Q: What does r2SCAN meta-GGA give for HgCdO2 (space group R-3m)?
A: The crystal density is 8.71 g/cm³.

Q: What does r2SCAN+rVV10 give for cubic neodymium gold antimonide Nd<sub>3</sub>Au<sub>3</sub>Sb<sub>4</sub> (space group I-43d)?
A: The crystal density is 9.95 g/cm³.

Q: What does r2SCAN meta-GGA give for orthorhombic Cs<sub>2</sub>Ga<sub>2</sub>GeAs<sub>4</sub> (space group Ibam)?
A: The crystal density is 4.84 g/cm³, the energy relative to competing phases is 0 meV per atom and the cohesive energy E<sub>c</sub> is 3.00 eV atom⁻¹.

Task: estimate the r2SCAN meta-GGA result for orthorhombic intermetallic Lu<sub>2</sub>Ni<sub>3</sub> (space group Cmce).
Answer: crystal density 10.74 g/cm³, energy relative to competing phases 23 meV per atom, cohesive energy E<sub>c</sub> 4.96 eV atom⁻¹ and D(E<sub>F</sub>) 0.60 per eV per atom

Q: What does r2SCAN meta-GGA give for orthorhombic scandium nickel silicide Sc<sub>2</sub>Ni<sub>2</sub>Si (space group Immm)?
A: The crystal density is 5.12 g/cm³, the energy relative to competing phases is 20 meV per atom, the cohesive energy E<sub>c</sub> is 5.12 eV atom⁻¹ and the D(E<sub>F</sub>) is 0.74 per eV per atom.

In the lab, LiBO2 (phase not stated) shows a density of 2.18 g/cm³ (298 K, monoclinic).
Task: estimate the r2SCAN meta-GGA result for tetragonal lithium metaborate (space group P4<sub>1</sub>2<sub>1</sub>2).
Answer: crystal density 2.87 g/cm³, energy relative to competing phases 14 meV per atom and cohesive energy E<sub>c</sub> 5.91 eV atom⁻¹

Task: estimate the r2SCAN meta-GGA result for monoclinic lanthanum carbide La<sub>3</sub>C<sub>14</sub> (space group C2/m).
Answer: crystal density 4.72 g/cm³, cohesive energy E<sub>c</sub> 7.15 eV atom⁻¹ and D(E<sub>F</sub>) 0.24 per eV per atom

Q: What does r2SCAN+rVV10 give for orthorhombic In<sub>2</sub>IBr (space group Amm2)?
A: The crystal density is 5.38 g/cm³, the energy relative to competing phases is 14 meV per atom and the cohesive energy E<sub>c</sub> is 2.67 eV atom⁻¹.